First-principles data

Tin substituting for nitrogen (SnN) in hafnium(III) nitride (HfN) (Fm-3m) (rich limits from the elemental reference phases or the onset of spontaneous vacancy formation, neglecting secondary compound phases) was studied in RPBE on r2SCAN geometries (remark: not checked against measurements), where its solution energy of Sn under Hf-rich conditions, relative to bulk Sn equals 7.31 eV and its solution energy of Sn under N-rich conditions, relative to bulk Sn equals 8.08 eV.

Zirconium substituting for silicon (ZrSi) in dinickel silicide (Ni2Si) (Pnma) (rich limits from the elemental reference phases or the onset of spontaneous vacancy formation, neglecting secondary compound phases) was studied in RPBE on r2SCAN geometries (remark: not checked against measurements), where its solution energy of Zr under Ni-rich conditions, relative to bulk Zr equals -0.44 eV and its solution energy of Zr under Si-rich conditions, relative to bulk Zr equals 1.11 eV.

Potassium substituting for niobium (KNb) in Nb4N3 (I4/mmm) (most stable of the symmetry-inequivalent sites) was studied in RPBE on r2SCAN geometries (remark: not checked against measurements), where its solution energy of K relative to bulk K and bulk Nb equals 4.38 eV.

Within PBEsol on rescaled r2SCAN geometries, interstitial O in Nb2N (P-31m) (most stable site, O next to 6 Nb and 2 N, O taken from O2 gas) (remark: not checked against measurements) is found to have an E_sol (no ZPE) of -2.61 eV and a zero-point-corrected dissolution energy (zero-point term from r²SCAN) of -2.58 eV.

Within DFT-r2SCAN, Br trapped at a vacancy of W in WC (P-6m2) (Br next to 6 C and 2 W, including the vacancy's formation, Br taken from Br2 gas, removed W referred to the pure element) (remark: not checked against measurements) is found to have an E_sol (no ZPE) of 9.53 eV and a solution energy E_sol including zero-point energy of 9.55 eV.

Within r2SCAN+rVV10 on rescaled r2SCAN geometries, S trapped at a vacancy of W in WN (Pm-3m) (S next to 3 W and 3 N, host N displaced off the lattice sites, including the vacancy's formation, S taken from S2 gas, removed W referred to the pure element) (remark: not checked against measurements) is found to have an E_sol (no ZPE) of 2.65 eV and a zero-point-corrected dissolution energy (zero-point term from r²SCAN) of 2.70 eV.

Within PBEsol on rescaled r2SCAN geometries, an oxygen interstitial defect (O(i)) in Ta5N6 (P63/mcm) (energetically most favorable site, O supplied by H2O precursor, H2 given off) (remark: not checked against measurements; the real crystal is probably full of vacancies, unlike this ideal one) is found to have an E_sol (no ZPE) of 3.54 eV and a zero-point-corrected dissolution energy (zero-point term from r²SCAN) of 3.35 eV.

an excess Zn atom in non-crystalline W64B20N16 (inserted into the largest voids, then relaxed, average over sites) was studied in PBEsol on r2SCAN geometries (remark: not checked against measurements; a learned potential made the glass), where its solution energy relative to bulk Zn equals 0.98 eV.

A sodium interstitial defect (Na(i)) in vanadium(III) nitride (VN) (P-6m2) was studied in PBEsol on r2SCAN geometries (remark: not checked against measurements; a structure wasn't relaxed in its final electronic state), where its solution energy of Na relative to bulk Na equals 11.93 eV.

Within rev-vdW-DF2 on r2SCAN+rVV10 geometries, one Ar atom in La2Si2O7 glass (lowest-energy site in one cell, centered 2.89 Å from the nearest atom of the pristine glass, shortest contact Ar–O 2.99 Å) (remark: not checked against measurements; a learned potential made the glass) is found to have an E(host + dissolved gas) − E(host) − E(free gas) of -0.04 eV.

Within DFT-r2SCAN, beryllium substituting for aluminum (BeAl) in gold dialuminide (AuAl2) (Fm-3m) (rich limits from the elemental reference phases or the onset of spontaneous vacancy formation, neglecting secondary compound phases) (remark: not checked against measurements) is found to have a solution energy of Be under Au-rich conditions, relative to bulk Be of 0.31 eV and a solution energy of Be under Al-rich conditions, relative to bulk Be of 1.03 eV.

Within RPBE on r2SCAN geometries, Ge on V's site in V2AlC (P63/mmc) (remark: not checked against measurements) is found to have a solution energy of Ge relative to bulk Ge and bulk V of 3.90 eV.

Silicon substituting for nitrogen (SiN) in Ta4N3 (I4/mmm) (B1-derived structure with ordered vacancies, energetically preferred inequivalent site) was studied in DFT-r2SCAN (remark: not checked against measurements; the ideal crystal is unstable in this method), where its heat of solution of silicon (references: bulk Si, N2) equals 5.66 eV.

Cadmium substituting for nitrogen (CdN) in zirconium(III) nitride (ZrN) (Fm-3m) was studied in RPBE on r2SCAN geometries (remark: not checked against measurements), where its heat of solution of cadmium (references: bulk Cd, N2) equals 8.91 eV.

an excess Ca atom in non-crystalline Zn2SiO4 (net charge 0, mean of per-cell minimum-energy sites) was studied in DFT-r2SCAN (remark: not checked against measurements; a learned potential made the glass; charge or spin leaves the guest in some cells; the glass settled further in some cells), where its solution energy relative to bulk Ca equals -3.05 eV and its incorporation energy relative to an isolated Ca atom equals -5.16 eV.

Within optB86b-vdW on r2SCAN geometries, tungsten substituting for aluminum (WAl) in ScAl (Pm-3m) (rich limits from the elemental reference phases or the onset of spontaneous vacancy formation, neglecting secondary compound phases) (remark: not checked against measurements) is found to have a solution energy of W under Sc-rich conditions, relative to bulk W of -0.38 eV and a solution energy of W under Al-rich conditions, relative to bulk W of 0.57 eV.